Computed values

With r2SCAN+rVV10, we obtain for SiF₂ adsorbed on Ru(0001)-(2×2)-O with 0.25 ML O in hcp hollows (0.99 intact molecules per nm²) (remark: a bond of the surface opens) a min. d(Si–Ru), adsorbate Si to surface Ru of 2.39 Å, a min. d(Si–O), adsorbate Si to surface O of 1.67 Å and a largest change in Si–F bond distance upon adsorption of -0.006 Å.